Simulation summary

- monoclinic O₂Zr, Fᵢ–Ga_{Zr} center, charge -2, on the O site with 3 Zr at 2.05 to 2.16 Å, atom: F with 3 Zr at 2.17 to 2.46 Å, 7 O at 2.38 to 2.80 Å and 1 Ga at 2.69 Å, part of the defect: r2SCAN meta-GGA Bader charge of F (ground state) -0.80 e
- hydroxylated m-HfO₂(1̄11) with terminal and bridging OH coverages of 2.3 and 2.3 nm⁻², F atom (bonded to Hf of the surface) of reacted SF4 (split into F3S (on O) and F (on Hf)), at a coverage of 0.76/nm²: r2SCAN on r2SCAN+rVV10 geometries (remark: other products may be lower) Bader charge of F (ground state) -0.72 e, Bader charge of F (with the core hole, counting its charge) 0.01 e, adsorbate's gain of Bader electrons with the core hole (which overstates the charge transfer) 0.23
- clean wurtzite ZnO(101̄0), F atom (bonded to 3 Zn of the surface) of reacted MoF6 (split into F5MoO (with O from the slab, on Zn) and F (on Zn)), at a coverage of 0.75/nm²: r2SCAN on r2SCAN+rVV10 geometries (remark: other products may be lower) Bader charge of F (ground state) -0.78 e, Bader charge of F (with the core hole, counting its charge) -0.05 e, adsorbate's gain of Bader electrons with the core hole (which overstates the charge transfer) 0.29
- bare rutile SnO2(110), F atom (in F5Mo; bonded to Mo, and to Sn of the surface) of reacted MoF6 (split into F5Mo (on O and Sn) and F (on Sn)), coverage 0.78 per nm²: r2SCAN on r2SCAN+rVV10 geometries (remark: other products may be lower; less sure, as electrons probably drifted into a level that the hole pulls down) Bader charge of F (with the core hole, counting its charge) -0.01 e, adsorbate's gain of Bader electrons with the core hole (which overstates the charge transfer) 0.24
- wurtzite GaN in P63mc, Be on Ga's site next to F on N's site, charge +1, atom: F with 3 Ga at 2.10 to 2.15 Å and 1 Be at 2.60 Å, part of the defect: r2SCAN meta-GGA Bader charge of F (ground state) -0.81 e